First-principles data

Sn2TaSe4Te2 (space group C2/m) was studied in GGA-PBEsol, where its average distance d_avg from Sn to the 6 nearest atoms equals 2.830 angstrom.

Within r²SCAN, SnPb3Se2Te2 (space group Fmm2) is found to have an average distance d_avg from Sn to the 6 nearest atoms of 3.198 angstrom.

TiSnO4 (space group Pmma) (2 + 2 superlattice) was studied in r²SCAN, where its average distance d_avg from Sn to the 6 nearest atoms equals 2.051 angstrom.